Y2Sc2AlN5 (Immm)
functional: HSE06
ΔEf: -1.68 eV atom⁻¹

AlLa2 (C2/c)
functional: PBEsol
ΔEf: -0.22 eV atom⁻¹

MgCdZnMoO6 (R3)
functional: PBEsol
ΔEf: -1.84 eV atom⁻¹

Ba2AlSi3 (Imm2)
functional: PET-OMat-S (machine-learned potential)
ΔEf: -0.32 eV atom⁻¹

Cs2CaGeCl6 (Fm-3m)
functional: WC
ΔEf: -2.02 eV atom⁻¹

CsKOsO4 (I-4)
functional: r²SCAN
ΔEf: -1.49 eV atom⁻¹

V4CuRe3As4 (I4mm)
functional: PET-MAD-S 1.6 (machine-learned potential)
ΔEf: -0.08 eV atom⁻¹

Mg3VRh4 (R-3m)
functional: SCAN
remark: doubtful: it includes the strain energy of another functional's geometry
ΔEf: -0.62 eV atom⁻¹

AgCr2BiCl8 (I422)
functional: r²SCAN
remark: not the ground state
ΔEf: -1.14 eV atom⁻¹

LaMgPtGe2 (I-4m2)
functional: r²SCAN
ΔEf: -0.89 eV atom⁻¹

ordered Hg0.75Zn0.25Se0.25S0.25Te0.5 (Amm2)
functional: OFR2
ΔEf: -0.27 eV atom⁻¹

SrAu4Sb (F-43m)
functional: PET-OMat-S (machine-learned potential)
ΔEf: -0.41 eV atom⁻¹

Sr2NaLaIr (P4/mmm)
functional: HSE06
ΔEf: -0.25 eV atom⁻¹

ZnB2O4 (zinc metaborate) (C2/c)
functional: LDA
remark: doubtful: it includes the strain energy of another functional's geometry
ΔEf: -2.39 eV atom⁻¹

Fe8Co2AlSn (I4/mmm)
functional: r²SCAN
ΔEf: -0.01 eV atom⁻¹

Ti6CuRu2Zn3 (Cmmm)
functional: PBEsol
ΔEf: -0.35 eV atom⁻¹

TiW2C2 (Immm)
functional: PBEsol
ΔEf: -0.38 eV atom⁻¹

SrAgBi (P63/mmc)
functional: r²SCAN
ΔEf: -0.72 eV atom⁻¹

Ga3Al3B2Sb8 (R3m)
functional: PBEsol
ΔEf: 0.13 eV atom⁻¹

BiSbS2O2 (Cmcm)
functional: LDA
ΔEf: -0.85 eV atom⁻¹

ordered In0.5Ga0.5S0.5Se0.5 (Cm)
functional: MACE-MPA-0+D3(BJ) (machine-learned potential)
ΔEf: -0.53 eV atom⁻¹

CaYAgTe3 (Cmcm)
functional: r²SCAN+D3(BJ)-ATM
ΔEf: -1.35 eV atom⁻¹

Zn6Ta3VO16 (Cm)
functional: PBEsol
ΔEf: -2.08 eV atom⁻¹

Ta2PtAl3 (R-3m)
functional: MACE-MPA-0 (machine-learned potential)
ΔEf: -0.57 eV atom⁻¹

CSi11 (P3m1)
functional: HSE06
remark: doubtful: it includes the strain energy of another functional's geometry
ΔEf: 0.19 eV atom⁻¹

MoInZn2 (P4/mmm)
functional: PET-OMat-S (machine-learned potential)
ΔEf: 0.23 eV atom⁻¹

Pb4Zr3O10 (I4/mmm)
functional: HSE06
ΔEf: -2.27 eV atom⁻¹

CoPSe (cobalt phosphoselenide) (Pmn2_1)
functional: revTPSS
remark: doubtful: it includes the strain energy of another functional's geometry
ΔEf: -0.45 eV atom⁻¹

TiZrMoSi6 (P2)
functional: PBEsol
ΔEf: -0.62 eV atom⁻¹

BaFe2Si2N (I4/mmm)
functional: r²SCAN+rVV10
ΔEf: -0.51 eV atom⁻¹

NbRhNi (I4mm)
functional: HSE06
remark: doubtful: it includes the strain energy of another functional's geometry
ΔEf: -0.43 eV atom⁻¹

ordered W0.5Mo1.5Ta (Cmm2)
functional: LDA
ΔEf: -0.05 eV atom⁻¹